DFT results

formula  space group  method  total magnetic moment per atom [Bohr magnetons per atom]
Y₃Ni₇P₄  C2/m  r²SCAN  0.0
K₃TiBr₆  P2₁/c  r2SCAN+U+rVV10  0.1
Ag₃VF₈  C222  r²SCAN  0.0
HgRuF₆  P1̄  r²SCAN  0.2